Computed values

## InGaZnO4 (amorphous, low density, 5.53 g/cm³), O atom (bonded to 3 In; 3.96 Å from the defect) at interstitial H (charge -1; as a hydroxyl; nearest metals In at 2.5 Å, In at 2.7 Å, Ga at 2.9 Å, In at 3.0 Å and Ga at 3.0 Å)
HSE06 on r2SCAN geometries results
remark: such values missed their lab check; a learned potential made the glass; it may ionize in a larger cell; metals trap two of the electrons, and in HSE06 such forms are almost never as stable as charge +1
¹⁷O quadrupolar coupling constant C_Q: 5.01 MHz